First-principles data

Crystal, Symmetry, Case, Theory, Remark, Result
ordered CdS₀.₆Se₀.₄, R3m, uniaxial strain ∥ [0001]: +1.5%, PBE+D4, -, mh* (harmonic average over directions) 0.266 m0; strain-induced change in total energy 1.114 meV per atom; applied uniaxial stress (σ > 0 for tension) 0.924 GPa
MnSe₂O₆, P2₁/c, +3% axial strain along [001] at fixed cross-section, DFT-PBEsol, -, mh* (harmonic average over directions) 3.184 m0; maximum site-projected spin moment 2.679 μ_B; strain-induced change in total energy 2.162 meV per atom; applied uniaxial stress (σ > 0 for tension) 2.106 GPa
ordered Zr₀.₅Ti₀.₅O₂, P4̄m2, at 8 GPa, DFT-PBEsol, doubtful, mh* (harmonic average over directions) 1.528 m0
WMo3Te8, Pmm2, -, PBE+rVV10L, doubtful, mh* (harmonic average over directions) 1.433 m0
ordered Hf₀.₅Ti₀.₅O₂, P4̄m2, -, DFT (LDA), doubtful, mh* (harmonic average over directions) 1.745 m0
CdZnSSe, P3m1, ε_biax = +1.5% in the (112̄0) plane, DFT (LDA), -, mh* (harmonic average over directions) 0.260 m0; strain-induced change in total energy 3.209 meV per atom; mean biaxial stress (tension positive) 1.635 GPa
ScPbPI₂, P6̄m2, -, DFT (LDA), -, mh* (harmonic average over directions) 0.702 m0
AlN, -, uniaxial strain ∥ [0001]: +1.6%, DFT-PBE, -, mh* (harmonic average over directions) 0.734 m0; strain-induced change in total energy 2.498 meV per atom; applied uniaxial stress (σ > 0 for tension) 5.135 GPa